Computed values

## titanium tungsten molybdenum silicide (TiWMo2Si8) [P4/mmm, no. 123], substitutional silver impurity at the molybdenum site, substitution level 1/8
r²SCAN-L results
density of states within about 0.4 eV of the Fermi level: 0.259 states/eV per atom

## Y2RuNi [Fm-3m], (110) surface, 9.5 Å film
HSE06 hybrid DFT results
remark: doubtful: it includes the strain energy of another functional's geometry
surface energy: 1.43 J/m2